According to r2SCAN+rVV10, Ca2Bi3 in Pnna has a mean Bader basin volume (Ca) of 16.0 Å³ and a mean Bader basin volume (Bi) of 42.4 Å³.

According to DFT (r2SCAN), trigonal Ac3NpP2N8 in P-3m1 has a mean Bader basin volume (Ac) of 21.8 Å³, a mean Bader basin volume (Np) of 14.8 Å³, a mean Bader basin volume (P) of 3.7 Å³ and a mean Bader basin volume (N) of 14.8 Å³.